Simulation summary

We ran HSE06 hybrid DFT on CuNb2O6 (P-1) (remark: not the ground state) and found that its calculated electronic band gap is 3.39 eV. Experimentally, CuNb2O6 (phase not stated) has a band gap of 1.9 eV (powder, p-type, solution combustion synthesis, calcined at 600 C).
We ran rVV10 on substitutional Re on the Bi site (ReBi) (site 1 of 2) in monoclinic Bi2SrO4 (C2/m) (substitution level 1/8) and found that its calculated largest gap near E_F is 1.143 eV and its calculated gap between the highest occupied and lowest unoccupied levels is 0.171 eV.
When a neutral Sr vacancy (VSr) (next to 4 Rh and 4 Si) in tetragonal Rh2Sr2GeSi (P4mm) (24-atom simulation cell) is calculated with vdW-DF3-opt2, the DOS near E_F (about ±0.4 eV) is 0.554 states/eV per atom.
When Hg2Al3GaSe4Te4 (C2) is calculated with GAM (remark: doubtful: it includes the strain energy of another functional's geometry), the enthalpy of formation is -0.15 eV atom⁻¹.
When a film, in (110) orientation, of RhFe2Zr3 (approx. thickness: 9 Å, orientation: {110} (parent cubic basis), substitution: Co for outermost Fe) is calculated with HSE12, the calculated electronic band gap is 0.00 eV.
When orthorhombic Mo2WNb (Immm) is calculated with PET-OMAD-S (machine-learned potential), the lowest zone-center optical phonon frequency (negative if imaginary) is 158.6 cm-1.
When substitutional As on the Te site (AsTe) (site 4 of 4) in monoclinic Cd5STe4 (Cm) (substitution level 1/12) is calculated with r2SCAN meta-GGA, the calculated largest gap near E_F is 0.951 eV and the calculated gap between the highest occupied and lowest unoccupied levels is 0.000 eV.
We ran r2SCAN meta-GGA on a neutral Mg-on-In antisite in Mg2Ni3In (P63/mmc) (36-atom cell) and found that its DOS near E_F (about ±0.4 eV) is 0.659 states/eV per atom.
When a neutral As vacancy in SrBe2PAs (I4mm) (25-atom cell) is calculated with WC, the calculated largest gap near E_F is 0.617 eV and the calculated gap between the highest occupied and lowest unoccupied levels is 0.000 eV.
We ran r2SCAN meta-GGA on the (100) surface plane of tetragonal AuCuLaGe2 (I-4m2) (10.7 Å slab) and found that its work function φ is 3.98 eV.
We ran r2SCAN meta-GGA on the (010) surface plane of orthorhombic Al6Co5Ir (Cmmm) (6.1 Å slab) and found that its DOS near E_F (about ±0.2 eV) is 0.713 states/eV per atom.
We ran MS1 on the (110) surface plane of cubic AgAuYMg (F-43m) (9.7 Å slab) and found that its work function φ is 3.35 eV.
We ran DFT-LDA on substitutional Sn on the Sb site (SnSb) (site 2 of 4) in orthorhombic Al3In2PSb4 (Imm2) (substitution level 1/20) (remark: doubtful) and found that its M_tot per cell is 0.000 μB and its maximum site-projected spin moment is 0.000 μB.
When hexagonal CuCo3LaC (P6/mmm) is calculated with DFT (PBEsol), the DOS near E_F (about ±0.4 eV) is 0.885 states/eV per atom.
We ran r2SCAN meta-GGA on L12 Al3Dy and found that its volume is 19.0 A^3/atom.
When the (110) surface plane of cubic KRbCl2 (Fm-3m) (8.1 Å slab) is calculated with DFT (PBEsol), the IP is 5.48 eV.